Calculated properties

1. WNbS$_{2}$Se$_{2}$, 2D form, +1.6% in-plane biaxial strain: revPBE electronic density of states near the Fermi level (within about 0.2 eV) 0.476 states/eV per atom